Calculated properties

According to PBE, Na5LiS6 (space group Amm2) has a volume of 22.0 Å³ per atom.
According to PBE, SiSn (space group P-6m2) has a volume of 27.5 Å³ per atom.